Computed values

crystal	space group	theory	lightness (L*)	a*	yellowness (b*)	CIE 1976 a,b chroma
TiPt9Ga2	P4/mmm	DFT (r2SCAN)	83	-2	-1	2
Ti2Rh3Pd3	Pmmm	DFT (r2SCAN)	85	-2	-1	2
Sc8C3NS3	R-3m	DFT (r2SCAN)	65	-4	1	4
LiV2F6	P42/mnm	r2SCAN+U	20	-1	-5	5
La2Rh3Ir3B4	P2/m	DFT (r2SCAN)	76	3	6	7
Zr2Au3Ga	Fmmm	DFT (r2SCAN)	82	-1	4	5
MgPd5Al	P4/mmm	DFT (r2SCAN)	80	-1	3	3
RbIrCdIn2	P4/mmm	DFT (r2SCAN)	71	0.00	-3	3
Pd2Cu2Ag3	Cmmm	DFT (r2SCAN)	82	2	3	4
Hf2TaAl	P4/mmm	DFT (r2SCAN)	74	2	-5	5
Ca2Rh4InGe3	P-4m2	DFT (r2SCAN)	80	1	6	6
TaAu8	I4/mmm	DFT (r2SCAN)	82	1	10	10